GGA-PBEsol gives ordered Lu2Mg0.5Hg0.5S4 [F-43m] a mean electron effective mass of 0.18 electron masses.

r2SCAN meta-GGA gives CaCO3 [Pnma] a mean electron effective mass of 1.31 electron masses.